DFT results

compound & space group & case & functional & result & measured \\
\hline
Sn2PtS3Se3 & P3m1 & [1-100] axis strained uniaxially by -0.5% & HSE06+D3 & computed direct gap Eg,dir 1.951 eV; energy relative to the unstrained structure 0.247 meV/atom; uniaxial stress (tension positive) -0.648 GPa & - \\
C4HN5 & P21/c & [100] axis strained uniaxially by +1% & HSE06+D3(BJ) & computed direct gap Eg,dir 5.189 eV & - \\
ZnMg5Se4Te2 & P3m1 & - & HSE06 & computed direct gap Eg,dir 1.770 eV; orientationally averaged effective hole mass (harmonic average) 0.509 mₑ & - \\
K3TaSeTe3 & R3m & +1% axial strain along [0001] at fixed cross-section & r²SCAN & computed direct gap Eg,dir 1.613 eV & - \\
Cd4Zn4Se7Te & Pmm2 & - & HSE06 & computed direct gap Eg,dir 1.664 eV & - \\
C7H6As2 & P21 & at the lattice parameters of C7H6P2 & GW (G₀W₀@PBEsol) & computed direct gap Eg,dir 3.478 eV & - \\
C10H10Br2N2Pd & C2/m & - & HSE06 & computed direct gap Eg,dir 3.610 eV & - \\
TlCu3Se2 & C2/m & +3% biaxial strain in the (001) plane, other dimensions held & r²SCAN & computed direct gap Eg,dir 0.521 eV & - \\
RbSeO4F & P-1 & at the lattice parameters of RbSO4F & HSE06 & computed direct gap Eg,dir 5.219 eV & - \\
CuAg3Mo2Te8 & F222 & +2% equibiaxial strain in (010), other strain components zero & HSE06 & computed direct gap Eg,dir 0.752 eV & - \\
Ba2Au4Sn2SeS5Te2 & P1 & at the lattice parameters of Ba2Ag4Sn2SeS5Te2 & HSE06 & computed direct gap Eg,dir 0.913 eV & - \\
3R-silver gallium oxide & - & - & HSE06 & computed direct gap Eg,dir 3.456 eV & AgGaO2 (β, cristobalite structure, Pna21): band gap 2.18 eV \\